With r2SCAN meta-GGA, we obtain for boron-doped diamond (Fd-3m, 0.781% of C sites substituted, 1.4×10²¹ cm⁻³) (periodically doped with neutral impurities, r2SCAN cell parameters from before doping, excluding SOC) (remark: the same calculation in HSE06 missed its lab check) a calculated change in the band gap on doping (between the host-like band edges) of -0.105 eV.

Calculations on GaAlAs2 (P-4m2) with Cd on 12.5% of the Al sites (1.4×10²¹ cm⁻³) (ordered alloy, periodic array of neutral dopants, at the undoped r2SCAN lattice, no spin-orbit coupling) with HSE06 on r²SCAN geometries (remark: this method missed its lab check) yield a calculated change in the band gap on doping (between the host-like band edges) of -0.136 eV.

With LAK on r²SCAN geometries, we obtain for Br-doped wurtzite CdS (P6₃mc) with 6.25% of the S sites replaced by Br (1.2×10²¹ cm⁻³) (periodic dopant array, charge state q = 0, cell fixed to the undoped r2SCAN+rVV10 lattice, no SOC) (remark: the same calculation in HSE06 missed its lab check) a calculated change in the band gap on doping (between the host-like band edges) of -0.059 eV.

With TASK on r²SCAN geometries, we obtain for ZnO (P63mc) with Ta on 1.39% of the Zn sites (5.9×10²⁰ cm⁻³) (periodic array of neutral dopants, at the undoped r2SCAN lattice, site symmetry 3m, no spin-orbit coupling) (remark: the same calculation in HSE06 missed its lab check; another form is close in energy, and other methods may prefer it) a calculated change in the band gap on doping (between the host-like band edges) of 0.378 eV.

With LAK on r²SCAN geometries, we obtain for Br_Se-doped wurtzite CdSe (P63mc, 2.78% of Se sites, 4.9×10²⁰ cm⁻³) (periodic dopant array, charge state q = 0, cell fixed to the undoped r2SCAN+rVV10 lattice, no SOC) (remark: the same calculation in HSE06 missed its lab check) a calculated change in the band gap on doping (between the host-like band edges) of -0.018 eV.

With TASK on r²SCAN geometries, we obtain for R3m InGaZnO4 with Ti substituted for 4% of the Zn atoms (4.9×10²⁰ cm⁻³) (Ga and Zn ordered into separate layers, periodic impurities in the neutral charge state, lattice vectors from r2SCAN before doping, SOC off) (remark: the same calculation in HSE06 missed its lab check) a calculated change in the band gap on doping (between the host-like band edges) of -0.020 eV.

Calculations on titanium-doped silicon (Fd-3m) with a substitutional dopant concentration of 7.7×10²⁰ cm⁻³ (1.56 at.%) (periodically doped with neutral impurities, r2SCAN cell parameters from before doping, excluding SOC) with LAK on r²SCAN geometries (remark: the same calculation in HSE06 missed its lab check) yield a calculated change in the band gap on doping (between the host-like band edges) of -0.066 eV.

Calculations on silicon-doped InAlP2 (P-4m2) with [Si_Al] = 1.4×10²¹ cm⁻³ (12.5% of that sublattice) (chemically ordered alloy, periodic neutral impurities, r2SCAN lattice of the undoped host, spin-orbit coupling neglected) with r2SCAN meta-GGA (remark: the same calculation in HSE06 missed its lab check) yield a calculated change in the band gap on doping (between the host-like band edges) of -0.039 eV.

With LAK on r²SCAN geometries, we obtain for cubic SrTiO3 (Pm-3m) with F on 4.17% of the O sites (2.1×10²¹ cm⁻³) (periodic array of neutral dopants, at the undoped r2SCAN lattice, no spin-orbit coupling) (remark: the same calculation in HSE06 missed its lab check; forms that distort the whole host were lower) a calculated change in the band gap on doping (between the host-like band edges) of 0.216 eV.

Calculations on cubic ZnS (F-43m) doped with Al on 6.25% of the Zn sites (1.6×10²¹ cm⁻³) (periodically doped with neutral impurities, r2SCAN cell parameters from before doping, excluding SOC) with TASK on r²SCAN geometries (remark: the same calculation in HSE06 missed its lab check) yield a calculated change in the band gap on doping (between the host-like band edges) of 0.002 eV.

With r2SCAN meta-GGA, we obtain for crystalline BAs (F-43m) containing 6.25 Si_B impurities per hundred B sites (2.3×10²¹ cm⁻³) (periodically doped with neutral impurities, r2SCAN cell parameters from before doping, excluding SOC) (remark: the same calculation in HSE06 missed its lab check) a calculated change in the band gap on doping (between the host-like band edges) of -0.113 eV.

Calculations on anatase TiO2 (I41/amd) with Ge on 3.12% of the Ti sites (9.1×10²⁰ cm⁻³) (periodic array of neutral dopants, at the undoped r2SCAN lattice, no spin-orbit coupling) with TASK on r²SCAN geometries (remark: the same calculation in HSE06 missed its lab check) yield a calculated change in the band gap on doping (between the host-like band edges) of 0.038 eV.

With HSE06 on r²SCAN geometries, we obtain for α-phase Ga2O3 (space group R-3c) with 3.12% of the Ga atoms replaced by Ti (1.3×10²¹ cm⁻³) (periodic neutral dopants, r2SCAN lattice of the undoped material, dopant site symmetry 1, SOC not included) (remark: this method missed its lab check; another form is close in energy, and other methods may prefer it; other states lie between the host-like edges) a calculated change in the band gap on doping (between the host-like band edges) of 0.119 eV.

With LAK on r²SCAN geometries, we obtain for bulk AlAs (F-43m) in which 3.12% of the arsenic sites are occupied by germanium (impurity density 6.8×10²⁰ cm⁻³) (periodically doped with neutral impurities, r2SCAN cell parameters from before doping, excluding SOC) (remark: the same calculation in HSE06 missed its lab check) a calculated change in the band gap on doping (between the host-like band edges) of -0.157 eV.

Calculations on Si_Ti-doped TiO2 anatase (I41/amd) at 1.56% Ti-site occupancy (4.6×10^20 cm^-3) (periodically doped with neutral impurities, r2SCAN cell parameters from before doping, excluding SOC) with LAK on r²SCAN geometries (remark: the same calculation in HSE06 missed its lab check; other states lie between the host-like edges) yield a calculated change in the band gap on doping (between the host-like band edges) of 0.006 eV.

With r2SCAN meta-GGA, we obtain for crystalline ZnSe (F-43m) containing 6.25 As_Se impurities per hundred Se sites (1.4×10²¹ cm⁻³) (periodically doped with neutral impurities, r2SCAN cell parameters from before doping, excluding SOC) (remark: the same calculation in HSE06 missed its lab check) a calculated change in the band gap on doping (between the host-like band edges) of -0.139 eV.